First-principles data

NbMo2SSe5, neutral Se vacancy (site 1 of 5) in a sheet, 27-atom cell by GFN1-xTB (tight binding) → electronic DOS in a window of about ±0.4 eV centered on the Fermi energy 0.597 states/eV per atom
Sc2ZnAl3 [P6_3/mmc], Cu dopant on a Zn site, 1 in every 6 substituted by r2SCAN+D3(BJ) → electronic DOS in a window of about ±0.4 eV centered on the Fermi energy 0.646 states/eV per atom
Ca5Ir2Bi [Fmmm], neutral Ir vacancy, 32-atom cell, from the pure elements by DFT-LDA (remark: doubtful: it includes the strain energy of another functional's geometry) → defect formation energy 0.92 eV
CaGe2O5 [P-1], Ba dopant on a Ca site, 1 in every 4 substituted by r2SCAN+SOC (remark: doubtful: it includes the strain energy of another functional's geometry) → substitution energy 1.21 eV
ordered W1.5Mo0.5Cr [P4/mmm] by BLYP → electronic DOS in a window of about ±0.2 eV centered on the Fermi energy 0.555 states/eV per atom
MnFeCoNi [P3m1] by DFT (PBEsol) → net spin moment 0.43 Bohr magnetons per atom [lab value: MnFeCoNi (fcc, Fm-3m): saturation moment per atom = 0.19 μB (as-cast, not at 0 K)]
TaSi2 [P3_212], Sb dopant on a Ta site, 1 in every 9 substituted by DFT (PBEsol) → electronic DOS in a window of about ±0.4 eV centered on the Fermi energy 0.315 states/eV per atom
rock-salt ZnO [Fm-3m], Rh substituting for Zn, 1 in 16 by MS0 → substitution energy 2.73 eV
RuNi3Al4 [P4/mmm], (110)-oriented surface, 6.2 Å slab by DFT (PBEsol) → surface energy per unit area 1.93 J/m2
BaO8Cl2 [Fddd] by DFT (PBEsol) → computed maximum gap around the Fermi energy 5.753 eV, computed electronic gap between occupied and empty levels 5.753 eV
Fe3As [P6_3/mmc], (10-10)-oriented surface, 13.0 Å slab by DFT (PBEsol) → computed bandgap 0.00 eV
Sr2HfTe4 [Pbam], neutral Te-site vacancy (5-fold site), 28-atom cell, μ_i = μ_i(pure element) by MACE-MPA-0 (machine-learned potential) → defect formation energy 2.93 eV
infinite-layer SrCuO2 [P4/mmm], In dopant on a Cu site, 1 in every 8 substituted by DFT-LDA (remark: doubtful: the cells may be in different spin or electronic states, so their differences needn't come from the stated change) → electronic DOS in a window of about ±0.4 eV centered on the Fermi energy 0.171 states/eV per atom
TiNi2Si6 [P-3m1], neutral Si-site vacancy (next to 1 Ni, 3 Si and 3 Ti), simulation box of 36 atoms by r2SCAN meta-GGA → electronic DOS in a window of about ±0.4 eV centered on the Fermi energy 0.298 states/eV per atom
V2WFe [Fm-3m], (110)-oriented surface, 10.4 Å slab by r2SCAN meta-GGA (remark: doubtful) → computed bandgap 0.00 eV
MgAuIn [F-43m] by DFT (PBEsol) → formation energy from the elements -0.41 eV per atom
Fe6ZrGe4 [R-3m] by optB86b-vdW (remark: not the ground state) → computed bandgap 0.00 eV
Zr2Sn [Pnma], neutral Zr-site vacancy (site 1 of 2), supercell of 24 atoms, under zirconium-rich conditions by WC (remark: doubtful: it includes the strain energy of another functional's geometry) → defect formation energy 2.48 eV
ordered Cs0.5Rb0.5BrF [I4mm], (100)-oriented surface, 4.2 Å slab by HSE06 hybrid DFT → mean nearest-neighbor separation 2.516 Å, film thickness (nucleus to nucleus) 2.897 Å, shortest nearest-neighbor distance 2.342 Å
Si7C [I-42m], neutral C interstitial, 32-atom cell, Si-rich by PET-OMAD-S (machine-learned potential) → defect formation energy 2.05 eV
SrMg3SnN4 [Cm] by r2SCAN+rVV10 → computed bandgap 1.36 eV
Y3PtIn3Sn2 [P-62m], (10-10)-oriented surface, 13.0 Å slab by HSE06 hybrid DFT → electronic DOS in a window of about ±0.2 eV centered on the Fermi energy 0.262 states/eV per atom
CuCd2GaS4 [I-42m] by PBEsol+D3 → harmonic average of the effective mass of holes over crystal directions 0.546 m0
Ga3Al4PAs6 [Cm] by DFT (PBEsol) → computed maximum gap around the Fermi energy 1.332 eV, computed electronic gap between occupied and empty levels 1.332 eV
ordered Hf2Se0.5S0.5 [P-6m2] by r2SCAN meta-GGA → electronic DOS in a window of about ±0.4 eV centered on the Fermi energy 0.442 states/eV per atom
SrPb3Ti4O12 [Amm2], neutral Pb-site vacancy (site 1 of 3), simulation box of 40 atoms by r2SCAN0 → computed electronic gap between occupied and empty levels 2.485 eV
GeTe2 [I-42d], (110)-oriented surface, 8.3 Å slab by BEEF-vdW → CBM depth below vacuum 4.31 eV
Cu2ZnSiS4 [Pmn2_1], Ga dopant on a Si site, 1 in every 4 substituted by DFT (PBEsol) → substitution energy 0.28 eV
Y2Pd2In [P4/mbm], (100)-oriented surface, 3.8 Å slab by DFT (PBEsol) → E_vac − E_F 3.19 eV
La6NO5 [C2/m], (010)-oriented surface, 10.9 Å slab by r2SCAN meta-GGA → mean nearest-neighbor separation 2.470 Å, film thickness (nucleus to nucleus) 9.096 Å, shortest nearest-neighbor distance 2.392 Å
LiBaBi [P4/nmm], (100) surface, 12.4 Å film by DFT (PBEsol) → computed direct band gap 0.771 eV
LiFeO3 [P1], neutral Li vacancy (site 2 of 2), 30-atom cell by DFT (PBEsol) (remark: not the ground state) → computed electronic gap between occupied and empty levels 0.000 eV